Ga2Al2P3Sb [C2], external pressure of 3 GPa
functional: GFN1-xTB (tight binding)
lowest optical phonon at the zone centre (negative if imaginary): 63.55 cm⁻¹

MgCd2Zn3Se6 [P3m1]
functional: PET-MAD-S 1.6 (machine-learned potential)
lowest optical phonon at the zone centre (negative if imaginary): 25.62 cm⁻¹
mean lattice thermal conductivity at 300 K: 5.684 W/(m K)
lattice thermal conductivity across the c axis at 300 K: 6.222 W/(m K)
lattice thermal conductivity along the c axis at 300 K: 4.608 W/(m K)
mean lattice thermal conductivity at 300 K with a single isotope of each element: 5.896 W/(m K)

TiRhCuSn [F-43m]
functional: PBEsol
lowest optical phonon at the zone centre (negative if imaginary): 107.4 cm⁻¹

TiMoN2 [Pnnm]
functional: PET-MAD-S 1.6 (machine-learned potential)
lowest optical phonon at the zone centre (negative if imaginary): -161.6 cm⁻¹

SnGe3S4 [Pm]
functional: rVV10
lowest optical phonon at the zone centre (negative if imaginary): 40.53 cm⁻¹

NbMoSi4 [C2/m], external pressure of 6 GPa
functional: r2SCAN
lowest optical phonon at the zone centre (negative if imaginary): 206.7 cm⁻¹

BaSrAgBi [F-43m], +3% isotropic strain within the (111) plane
functional: HSE06
lowest optical phonon at the zone centre (negative if imaginary): 44.80 cm⁻¹

TaPd5 [Cmmm], +0.8% isotropic strain within the (010) plane
functional: HSE06
lowest optical phonon at the zone centre (negative if imaginary): 85.55 cm⁻¹

MgHg2S3 [Cc], under uniaxial strain of +1.2% in the [010] direction
functional: r2SCAN
lowest optical phonon at the zone centre (negative if imaginary): 22.25 cm⁻¹

GaBr2I [C2/m], at 2 GPa
functional: r2SCAN+D3(BJ)
lowest optical phonon at the zone centre (negative if imaginary): 19.56 cm⁻¹

YGaCO [R-3m], at the lattice parameters of ScGaCO
functional: r2SCAN
lowest optical phonon at the zone centre (negative if imaginary): 83.50 cm⁻¹

Ba3CaN2O [P4/mmm]
functional: HSE06
lowest optical phonon at the zone centre (negative if imaginary): -208.6 cm⁻¹

L10 FePt [P4/mmm]
functional: HSE06
lowest optical phonon at the zone centre (negative if imaginary): 163.4 cm⁻¹

Cr2SiMoC4 [P3m1], on the lattice of Ti2SiMoC4
functional: PBEsol
lowest optical phonon at the zone centre (negative if imaginary): 86.19 cm⁻¹

V2MoN3 [R32]
functional: PBEsol
lowest optical phonon at the zone centre (negative if imaginary): 323.4 cm⁻¹

CaAg2SiSTe3 [Cm]
functional: MACE-MPA-0 (machine-learned potential)
lowest optical phonon at the zone centre (negative if imaginary): 25.56 cm⁻¹

Ga5P4Sb [Imm2], -0.5% biaxial strain in the (100) plane
functional: GFN1-xTB (tight binding)
lowest optical phonon at the zone centre (negative if imaginary): 41.03 cm⁻¹

Cu2ZnSiS2Se2 [C2]
functional: MACE-MPA-0 (machine-learned potential)
lowest optical phonon at the zone centre (negative if imaginary): 69.67 cm⁻¹

Sn3Se2I2 [C2/m]
functional: rVV10
lowest optical phonon at the zone centre (negative if imaginary): 27.99 cm⁻¹

NiAs-type BaO [P6_3/mmc], +2.4% strain along [1-100], no Poisson relaxation
functional: rigid-ion Morse (force field)
lowest optical phonon at the zone centre (negative if imaginary): 81.40 cm⁻¹

Hf3TiC4 [Cmmm]
functional: MACE-MPA-0 (machine-learned potential)
lowest optical phonon at the zone centre (negative if imaginary): 127.6 cm⁻¹

RbAg2RhF6 [R-3]
functional: r2SCAN
lowest optical phonon at the zone centre (negative if imaginary): 61.01 cm⁻¹
mean electronic relative permittivity: 2.829
long-wavelength refractive index (mean over directions): 1.682
birefringence (extraordinary less ordinary index): -0.016

Ti2AlN [P63/mmc], +1% biaxial strain in the (0001) plane
functional: r2SCAN
lowest optical phonon at the zone centre (negative if imaginary): 108.3 cm⁻¹

1T-HfS2
functional: optB88-vdW
lowest optical phonon at the zone centre (negative if imaginary): 146.7 cm⁻¹